DFT results

Task: estimate the DD-PBE0 on HSE06 geometries result for the (H$_\text{i}$–V$_\text{O}$) defect complex in alpha-quartz SiO$_2$ (charge 0, spin 1/2, about C1 symmetry, nucleus: O with 2 Si at 1.62 to 1.64 Å, 1.64 Å from the atom with the most spin) (remark: this charge is never the stable one).
Answer: isotropic ¹⁷O hyperfine coupling a -51.0 MHz, axial ¹⁷O hyperfine coupling b (A∥ = a + 2b) -12.0 MHz, quadrupole coupling eQVzz/h of ¹⁷O -4.83 MHz and net spin on the atom (in its Voronoi cell) 0.070 electrons

Task: estimate the r2SCAN on r2SCAN+rVV10 geometries result for the reaction Si-Si + HF → Si-F + H-Si of one molecule with one Si-Si bond in non-crystalline SiOₓ of composition x = 1.5 (Si$_{44}$O$_{66}$ cell) (at one 2.34 Å bond picked as typical, with the attacked Si bonded to 2 O and 2 Si, and the leaving Si to 4 Si at angles of 96°, 97° and 104° to the bond) (remark: not checked against measurements; the glass is a bond-switching model).
Answer: energy of the molecule beside the bond before it reacts (relative to the free gas and the empty glass) 0.04 eV

Task: estimate the RPBE result for Ta at the Σ11 (113)[1$\bar{1}$0] STGB in bcc Mo (one solute atom per 0.99 nm²) (remark: the same calculation in r2SCAN missed its lab check).
Answer: segregation energy from a substitutional site in bulk Mo (negative if bound) (most stable site) -0.40 eV

Task: estimate the PBE0-D3(BJ)/SMD//B3LYP-D4 result for the aqueous oxidation of the Si-H bond of Si(OSiH3)(SiH3)(OH)-H (a cluster model of silicon with oxygen) by H2O2 (3 further explicit waters, etchant at 1 mol/L, multistep oxidation) (remark: this method missed its lab check).
Answer: Gibbs energy barrier at 25 °C (largest rise from the reactants or any minimum reached first) 94.1 kJ/mol and log10 of the Eyring rate per bond in s⁻¹ (25 °C, 1 mol/L of etchant) -3.7

Task: estimate the r2SCAN+rVV10 result for single Ag atom on freestanding h-BN monolayer with a 21.8° tilt grain boundary of pentagon-heptagon (5-7) pairs containing B-B bonds (where it lands from below) (remark: this method missed its lab check).
Answer: height above the sheet's mid-plane -2.36 Å

Task: estimate the HSE06-D3(BJ)//r2SCAN+rVV10 result for the reaction PCl3 → PCl2* + Cl* on bare Si$_{0.5}$Ge$_{0.5}$(100) in the p(2×2) buckled-dimer reconstruction (1.22 nm² cell) (remark: not checked against measurements; one random arrangement of the alloy).
Answer: reaction energy (from the separated reactants to the adsorbed products) -3.05 eV

Task: estimate the r2SCAN+rVV10//rev-vdW-DF2 result for an adlayer of EtCp on Si-terminated IrSi(011) (axes b < a < c) (1.57 nm² cell) (remark: not checked against measurements).
Answer: mean formation energy per adsorbate (0.6 per nm², against CH4(g) and H2(g)) 6.42 eV, mean formation energy per adsorbate (1.3 per nm², against CH4(g) and H2(g)) 6.40 eV, mean formation energy per adsorbate (1.9 per nm², against CH4(g) and H2(g)) 6.42 eV, mean formation energy per adsorbate (2.5 per nm², against CH4(g) and H2(g)) 6.41 eV, mean formation energy per adsorbate (3.2 per nm², against CH4(g) and H2(g)) 6.69 eV and mean formation energy per adsorbate (3.8 per nm², against CH4(g) and H2(g)) 6.98 eV

Task: estimate the a collision-limit estimate on r2SCAN-D4//PBE0-D3(BJ) result for the gas-phase reaction GeMe3(NEtMe) → GeMe2(NEtMe) + Me (remark: not checked against measurements).
Answer: log10 of an upper bound on the high-pressure rate constant in s⁻¹ (200 °C) -13.4, log10 of an upper bound on the high-pressure rate constant in s⁻¹ (300 °C) -7.9 and log10 of an upper bound on the high-pressure rate constant in s⁻¹ (400 °C) -4.0

Q: What does DD-PBE0 on HSE06 geometries give for the point defect Mn$_\text{Ga}$ in ZnGaInO$_4$ (P2/m) (Ga and Zn ordered in rows, charge +2, spin 1, about Cs symmetry, nucleus: Zn with 4 O at 1.95 to 2.12 Å, 3.38 Å from the atom with the most spin, mean of 2 alike)?
A: The quadrupole coupling eQVzz/h of ⁶⁷Zn is 27.3 MHz and the net spin on the atom (in its Voronoi cell) is -0.003 electrons.

Q: What does LDA on rescaled PBEsol geometries give for the Ir(775) surface (Fm$\bar{3}$m) (unreconstructed, vicinal to (111)) (remark: not checked against measurements)?
A: The surface energy is 3.04 J/m2.

Q: What does harmonic transition-state theory on optB88-vdW//rev-vdW-DF2 give for the dissociation of adsorbed TaF into adsorbed Ta and F on Al-terminated Al$_3$Ta(110) (remark: the same calculation in rev-vdW-DF2 missed its lab check on barriers)?
A: The log10 of the forward rate constant in s⁻¹ (200 °C) is 2.9, the log10 of the forward rate constant in s⁻¹ (300 °C) is 4.5, the log10 of the forward rate constant in s⁻¹ (400 °C) is 5.7 and the log10 of the backward rate constant in s⁻¹ (300 °C, per site at unit coverages) is 10.3.

Q: What does ωB97M-V//r2SCAN+rVV10 give for the etch step (*Si)2(*SiH)SiH + HBr(g) → (*Si)2SiHBr + *SiH2 (HBr breaking the Si-Si dimer bond) on Si(100)-(2×1), with one H on each dimer atom (1.18 nm² cell) (remark: not checked against measurements)?
A: The adsorption energy before reaction (negative if bound) is -0.16 eV and the reaction energy (from the separated reactants to the product) is -1.05 eV.

Task: estimate the transition-state theory on PBEsol result for an isolated Mo adatom on Rh(111) under 3% biaxial compressive strain (remark: not checked against measurements).
Answer: rate per path of hopping in the easiest direction (25 °C) 3.1e+06 s⁻¹, rate per path of hopping in the easiest direction (100 °C) 5.1e+07 s⁻¹, rate per path of hopping in the easiest direction (250 °C) 1.2e+09 s⁻¹ and rate per path of hopping in the easiest direction (400 °C) 7.3e+09 s⁻¹

Q: What does r2SCAN+rVV10 give for HfBr4 adsorbed on hydroxylated anatase TiO2(001), with 4.7 terminal OH per nm² (coverage 0.78 per nm², intact) (remark: distant slab atoms move, so it may depend on the cell's size; the real surface's reconstruction is left out)?
A: The shortest bond from adsorbate Br to surface Ti is 2.57 Å, the shortest bond from adsorbate Hf to surface O is 2.08 Å and the largest change in Br-Hf bond length on adsorption is 0.427 Å.

Q: What does scalar-relativistic Hartree-Fock give for a pair of neutral Na and Hg atoms in vacuum (lowest electronic state found, classical scattering by the repulsive part of the potential, by centre-of-mass energy) (remark: not checked against measurements)?
A: The momentum-transfer cross section (at 100 eV) is 3.94 Å², the momentum-transfer cross section (at 300 eV) is 2.34 Å², the momentum-transfer cross section (at 1000 eV) is 1.19 Å² and the momentum-transfer cross section (at 3000 eV) is 0.593 Å².

Q: What does harmonic transition-state theory on optB88-vdW//rev-vdW-DF2 give for SiClF(ads) → SiCl(ads) + F(ads) on Ni-terminated δ-Ni$_2$Si(100) (axes b < a < c) (remark: the same calculation in rev-vdW-DF2 missed its lab check on barriers)?
A: The log10 of the forward rate constant in s⁻¹ (200 °C) is 2.5, the log10 of the forward rate constant in s⁻¹ (300 °C) is 4.3, the log10 of the forward rate constant in s⁻¹ (400 °C) is 5.6 and the log10 of the backward rate constant in s⁻¹ (300 °C, per site at unit coverages) is 8.3.

Task: estimate the transition-state theory on HSE06-D3(BJ)//r2SCAN+rVV10 result for the reaction MoO2Cl2 → MoO2Cl* + Cl* at a full inhibitor layer of butanethiol (bound by BuSH + OH* → C4H9S* + H2O; 3.3 per nm²) on a-HfO$_2$ with an OH site density of 6.7 sites/nm² (1.19 nm² cell, gas at 10 Pa) (remark: not checked against measurements; from a constrained structure, not a true saddle; one patch of a glass that a learned potential made; with estimated vibrations).
Answer: log10 of the rate constant of the reaction from the adsorbed state in s⁻¹ (400 °C) 8.9

Q: What does hybrid DFT (HSE06) give for Ga on Hf's site in HfZrO4 (Pc) (polar orthorhombic phase, Hf and Zr in alternate (001) planes, charge -2, spin 1/2, about C1 symmetry, nucleus: O with 1 Ga at 1.99 Å and 2 Zr at 2.01 to 2.13 Å, 1.99 Å from the atom with the most spin) (remark: this charge is never the stable one)?
A: The isotropic ¹⁷O hyperfine coupling a is -37.0 MHz, the axial ¹⁷O hyperfine coupling b (A∥ = a + 2b) is -4.78 MHz, the quadrupole coupling eQVzz/h of ¹⁷O is -2.51 MHz, the field-gradient asymmetry η is 0.74, the net spin on the atom (in its Voronoi cell) is 0.034 electrons and the net s spin on the atom (in its PAW sphere) is 0.004 electrons.

Q: What does ωB97X-D3(BJ) give for gaseous BeF⁻ (singlet, anion of: beryllium monofluoride)?
A: The Hirshfeld charge on the Be atom is -0.63 e and the Hirshfeld charge on the F atom is -0.37 e.

Q: What does r2SCAN+rVV10 give for the reaction HfCp(OMe)3 → C8H13HfO3* + H* (by C-H scission; HfCp(OMe)3 = (cyclopentadienyl)trimethoxohafnium) at a full inhibitor layer of bis(dimethylamino)dimethylsilane (bound by SiMe2(NMe2)2 → SiC6H17N2* + ½ H2; 1.9 per nm²), less one molecule per cell, on clean Ru(0001) (1.57 nm² cell)?
A: The reacting C-H distance at the transition state is 1.46 Å, the reacting H-Ru distance at the transition state is 1.74 Å and the reacting C-Ru distance at the transition state is 2.17 Å.

Q: What does optB88-vdW//rev-vdW-DF2 give for the reaction NiCl$_2$* + SiI$_3$* → NiCl* + SiClI$_3$* on the Ni/Si-terminated NiSi(111) surface (remark: the same calculation in rev-vdW-DF2 missed its lab check; further bonds break past the saddle; the top lies below the separated reactants or products)?
A: The activation barrier from the separately adsorbed reactants is 0.29 eV.

Task: estimate the DFT (r2SCAN) result for interstitial F in TaN (P-62m) (most stable site, F next to 4 Ta and 6 N, F taken from HF with release of H2) (remark: not checked against measurements).
Answer: solution energy (without zero-point energy) 1.67 eV and solution energy (with zero-point energy) 1.65 eV

Q: What does r2SCAN-D4//ωB97X-D3(BJ) give for MoO$_2$(OH) → MoO$_2$ + OH (gas phase) (remark: not checked against measurements)?
A: The bond dissociation energy at 0 K is 4.86 eV.

Task: estimate the r2SCAN+rVV10 result for the reaction Al* + 3 F* + 2 CH3OH(g) → Al vacancy + AlF(OCH3)2(g) + 2 HF(g) at a top Al atom (originally bonded to 3 F and 3 O) on surface-fluorinated α-Al$_2$O$_3$(0001), 10.2 F nm⁻² (in a rebuilt form of the surface, 1.37 nm² cell) (remark: this method missed its lab check on which materials etch; the starting site has a lower form; the surface has many rebuilt forms, and lower ones may exist).
Answer: overall reaction energy per atom removed 5.73 eV